DFT results

Substitutional Au solute on the Ti site at the (0001) deformation fault (I2) in Ti (space group P6$_{3}$/mmc) was studied in r2SCAN (remark: this method probably overstates the magnetism), where its magnetic moment of the gold atom on the lattice site closest to the fault equals 0.00 μ_B.